With PET-MAD-S 1.6 (machine-learned potential), we obtain for neutral Br on the Nb site (Br_Nb) in Fr2NbSeBr5 (space group No. 107) (36-atom cell, from the pure elements) a formation energy of 7.03 eV.

With DFT (r2SCAN), we obtain for a neutral S vacancy (site 1 of 2) in Y8Ge3PS4 (space group R-3m) (32-atom cell, from the pure elements) a formation energy of 5.18 eV.

Calculations on a neutral vacancy on the Fe sublattice (V_Fe) (8-fold site) in Fe8Ga (space group No. 139) (27-atom cell, Ga-rich) with DFT (r2SCAN) yield a formation energy of 2.01 eV.

Calculations on a neutral Mg vacancy (site 1 of 2) in Mg2Pb2SnS5 (space group R3m) (30-atom cell, from the pure elements) with r2SCAN+SOC (remark: doubtful: it includes the strain energy of another functional's geometry) yield a formation energy of 3.11 eV.

Calculations on neutral Ga on the Li site (Ga_Li) (site 1 of 2) in Li2InGaSe4 (space group No. 82) (40-atom cell, from the pure elements) with AM05 (remark: doubtful: it includes the strain energy of another functional's geometry) yield a formation energy of 2.74 eV.

With hybrid DFT (HSE06), we obtain for a neutral As vacancy (site 4 of 4) in Al2PAs (space group P3m1) (64-atom cell, from the pure elements) (remark: doubtful: it includes the strain energy of another functional's geometry) a formation energy of 4.38 eV.

With r2SCAN+rVV10, we obtain for a neutral vacancy on the Si sublattice (V_Si) (site 6 of 6) in ordered Si0.5Sn0.5 (space group No. 25) (24-atom cell, Si-rich) a formation energy of 3.03 eV.

With hybrid DFT (HSE06), we obtain for a neutral Nb interstitial in Nb10Si7 (space group P-31m) (34-atom cell, Nb-rich) (remark: doubtful: it includes the strain energy of another functional's geometry) a formation energy of 2.98 eV.

With rev-vdW-DF2, we obtain for a neutral vacancy on the Hf sublattice (V_Hf) (next to 6 Te) in HfZrSe2Te2 (space group No. 156) (48-atom cell, from the pure elements) (remark: doubtful: it includes the strain energy of another functional's geometry) a formation energy of 4.27 eV.

Calculations on neutral interstitial N (N_i) in Nb15In (space group No. 221) (32-atom cell, Nb-rich) with SOGGA (remark: doubtful: it includes the strain energy of another functional's geometry) yield a formation energy of -2.63 eV.

Calculations on a neutral Hf vacancy (next to 2 C and 4 N) in Hf2Nb2CN3 (space group P4/mmm) (32-atom cell, from the pure elements) with DFT (r2SCAN) (remark: doubtful) yield a formation energy of 2.92 eV.

With GAM, we obtain for a neutral Ir vacancy in ScTiIrCo (space group F-43m) (32-atom cell, from the pure elements) (remark: doubtful: it includes the strain energy of another functional's geometry) a formation energy of 2.75 eV.

Calculations on a neutral vacancy on the Mg sublattice (V_Mg) in MgB2C2 (space group No. 58) (60-atom cell, from the pure elements) with r2SCAN+D3(BJ) (remark: doubtful: it includes the strain energy of another functional's geometry) yield a formation energy of 3.15 eV.

With DFT-PBEsol, we obtain for a neutral vacancy on the Sr sublattice (V_Sr) in Ba3Sr3AgZn2 (space group No. 157) (27-atom cell, from the pure elements) a formation energy of 0.68 eV.

With hybrid DFT (HSE06), we obtain for a neutral O vacancy (site 2 of 4) in Ba2YB2O6Cl (space group P21/m) (48-atom cell, from the pure elements) (remark: doubtful: it includes the strain energy of another functional's geometry) a formation energy of 6.48 eV.

Calculations on neutral interstitial H (H_i) in SrNi4SbAs2 (space group No. 123) (32-atom cell, from the pure elements) with hybrid DFT (HSE06) (remark: doubtful: it includes the strain energy of another functional's geometry) yield a formation energy of -0.02 eV.

With hybrid DFT (HSE06), we obtain for a neutral Sn-on-Mo antisite in MoSn5 (space group I4/mcm) (24-atom cell, Mo-rich) (remark: doubtful: it includes the strain energy of another functional's geometry) a formation energy of 2.84 eV.

Calculations on a neutral vacancy on the Sn sublattice (V_Sn) (site 2 of 2) in ordered Sn0.25Si0.75 (space group No. 1) (32-atom cell, Sn-rich) with SevenNet-0 (machine-learned potential) yield a formation energy of 2.05 eV.

With DFT (r2SCAN), we obtain for neutral interstitial O (O_i) in NaAuSe2 (space group No. 14) (32-atom cell, from the pure elements) a formation energy of -0.78 eV.

Calculations on a neutral vacancy on the O sublattice (V_O) (site 1 of 2) in La4Cu3S4O4 (space group No. 42) (30-atom cell, from the pure elements) with DFT (r2SCAN) yield a formation energy of 3.51 eV.

Calculations on neutral Ca on the Au site (Ca_Au) in Ca2Pd3Au (space group No. 166) (24-atom cell, from the pure elements) with rMS-RPBEl yield a formation energy of 1.77 eV.

With DFT (LDA), we obtain for a neutral vacancy on the Ge sublattice (V_Ge) (site 3 of 5) in ordered Sn0.25Ge0.75 (space group No. 5) (36-atom cell, Sn-rich) (remark: doubtful: it includes the strain energy of another functional's geometry) a formation energy of 2.09 eV.

Calculations on a neutral vacancy on the Fe sublattice (V_Fe) in FeAl2 (space group No. 70) (48-atom cell, Fe-rich) with LAK (remark: doubtful: it includes the strain energy of another functional's geometry) yield a formation energy of 1.66 eV.

Calculations on a neutral Te-on-Hg antisite (site 2 of 3) in Cd4Hg3Te7 (space group Imm2) (28-atom cell, from the pure elements) with DFT (r2SCAN) (remark: doubtful: it includes the strain energy of another functional's geometry) yield a formation energy of 1.64 eV.